Simulation summary

According to r2SCAN+rVV10, the reaction C6H17N2Si* + H2O → SiMe2(NMe2)2 + OH* at a full inhibitor layer of bis(dimethylamino)dimethylsilane (bound by SiMe2(NMe2)2 → SiC6H17N2* + ½ H2; 2.0 per nm²) on bare Mo(110) slab (1.54 nm² supercell) has a net Bader charge of the reacting C atom at the TS of -1.22 e, a net Bader charge of the reacting O atom at the TS of -1.24 e and a net Bader charge of the reacting H atom at the TS of 0.49 e. At the harmonic transition-state theory on r2SCAN+rVV10//rev-vdW-DF2 level, the reaction Ni(tmeda)Cl2* + Al(CH3)3* → Ni(tmeda)Cl* + Al(CH3)3Cl* on Al/Ni-terminated NiAl(110) (tmeda: tetramethylethylenediamine) (remark: the same calculation in rev-vdW-DF2 missed its lab check on barriers; close to its periodic image, so may depend on the cell's size; the path may rise further; only an estimate, as no saddle converged; further bonds break past the saddle) shows a log10 of the forward rate constant in s⁻¹ at 200 °C, per site at unit coverages of 8.8, a log10 of the forward rate constant in s⁻¹ at 300 °C, per site at unit coverages of 9.3, a log10 of the forward rate constant in s⁻¹ at 400 °C, per site at unit coverages of 9.7 and a log10 of the reverse rate coefficient in s⁻¹ per surface site at 300 °C, for unit coverages of the reacting species of 7.1. At the ωB97M-V//ωB97X-D3(BJ) level, the dissociation of gaseous SiO(OH)2 into SiO(OH) and OH (remark: not checked against measurements) shows a D_0 of 5.40 eV. According to RPBE//rev-vdW-DF2, the Ir(CH2CHCH2)3 + O → Ir(CH2CHCH2)2 + CH2CH(CH2)O reaction with all species adsorbed on Ir(211) (remark: the path may rise further; a much lower path may exist; only an estimate, as no saddle converged; further bonds break past the saddle) has an activation energy Ea (reference: reactants adsorbed separately) of 4.96 eV. At the ωB97X-D3(BJ) level, gaseous ScH3 (name: scandium trihydride) shows a Sc–H distance (center to ligand) of 1.818 Å and a θ(H–Sc–H) of 120 degrees. According to HISS, Mn on Ga's site in beta-Ga2O3 (C2/m) (on the Ga site with 6 O neighbours at a mean 2.00 Å, net spin 4 μB at charge 0 and 5 μB at charge -1) has a mass-weighted atomic displacement between the relaxed 0 and -1 charge states of 2.33 amu^½ Å and a ΔR_max between charge states 0 and -1 of 0.22 Å. According to PBEsol ΔSCF on r2SCAN+rVV10 geometries, a surface Hf atom (bonded to 5 O and F, and to N of the adsorbate; 3.3 Å below the adsorbate-free surface's top heavy atom) beside intact adsorbed SiMe3(NMe2) on am-HfO2 with a surface F concentration of 6.7 at./nm² (adsorbate coverage of 0.84 per nm²) (remark: its lab check passed, but had no case like this; one small patch, and a learned potential made the glass; the surface is metastable, as it has a lower form; less sure for a transition metal in a compound) has a Hf 4f7/2 BE shift from the substrate signal of 0.59 eV. According to DFT-r2SCAN, a Li-for-Si substitution in tungsten disilicide (#139) (remark: not checked against measurements; may not be converged with the cell's size) has a solution energy of Li relative to bulk Li and bulk Si of 0.69 eV.